Simulation summary

## Ga3In2PSb4 (R3m), -1% biaxial strain in the (10-10) plane
WC results
volume: 29.4 Å³ per atom